DFT results

Compound; Symmetry; Functional; E_form [eV/atom]
hexagonal Ta4AuSiC2; P-6m2; DFT (LDA); -0.5
monoclinic K2Na2GeO4; C2/m; DFT-PBEsol; -1.4
tetragonal intermetallic TaRh; P4/mmm; DFT-PBEsol; -0.5
triclinic KHgBiBr3Cl3; P1; MACE-MPA-0 (machine-learned potential); -1.1